First-principles data

## amorphous SiO$_2$ slab terminated with OH at an areal density of 4.1 nm⁻², etch step (*O)2SiF2 + NH3(g) → (*O)SiF2(NH2) + *OH (NH3 breaking the Si-O back bond; once the site has reacted with 1 HF), at the Si that starts bonded to F at 1.57, F at 1.58, O at 1.59 and O at 1.61 Å, whose 1.59 Å bond breaks, 1.45 nm² cell
HSE06-D3(BJ)//r²SCAN+rVV10 with a ωB97M-V cluster correction results
remark: r2SCAN+rVV10 missed its lab check on barriers; a higher saddle may lie on the way; one patch of a glass that a learned potential made; one site of one small amorphous model; other bonds change too; the saddle covers only part of the step; the surface is metastable, as it has a lower form
activation barrier relative to the adsorbed reactants: 1.53 eV
barrier height relative to the separated reactants: 0.74 eV
activation energy of the reverse reaction: 0.69 eV

## Si(001) 2×1 surface without co-adsorbates, reaction Si2H5* → SiH(SiH3)* + H* (decomposition of an adsorbed fragment; the group's H moves to a surface Si atom that is two bonds from its site, and its Si atom bonds to a surface Si atom that is two bonds from its site) at the two atoms of one dimer (Si-Si2H5 and Si-H), 2.36 nm² cell
RPBE//r²SCAN+rVV10 results
remark: r2SCAN+rVV10 missed its lab check on barriers; a bare dimer is flat rather than buckled in some state; a lower path may exist; other bonds change too
activation energy: 1.14 eV
reverse reaction barrier: 1.62 eV